Calculations on trigonal SrMg2As2 in P-3m1 with DFT (PBEsol) yield a ρ of 3.859 g/cm^3, an average nearest-neighbor distance of 2.770 angstrom, a length of lattice vector a of 4.400 angstrom, a lattice parameter c of 7.343 angstrom and a mean distance between the strontium site and the 6 closest atoms of 3.174 angstrom.

With DFT (PBEsol), we obtain for tetragonal NbAl2Ir in P4/mmm a ρ of 9.360 g/cm^3, an average nearest-neighbor distance of 2.754 angstrom, a length of lattice vector a of 3.968 angstrom, a lattice parameter c of 3.820 angstrom and a mean distance between the aluminum site and the 12 closest atoms of 2.771 angstrom.

With DFT (PBEsol), we obtain for rhombohedral thallium antimony ditelluride in R-3m a ρ of 7.453 g/cm^3, an average nearest-neighbor distance of 3.133 angstrom, a length of lattice vector a of 4.418 angstrom, a lattice parameter c of 22.98 angstrom and a mean distance between the thallium site and the 6 closest atoms of 3.316 angstrom. In experiments on it, the density is 7.26 g/cm³ and a = 4.425, c = 23.302 Å (CsCl2I type).

Calculations on BAs in P-6m2 with rev-vdW-DF2 yield a ρ of 3.837 g/cm^3, an average nearest-neighbor distance of 1.958 angstrom, a length of lattice vector a of 3.392 angstrom and a mean distance between the arsenic site and the 3 closest atoms of 1.958 angstrom. In the lab, BAs (zincblende, F-43m) shows a density of 5.22 g/cm³ (300 K).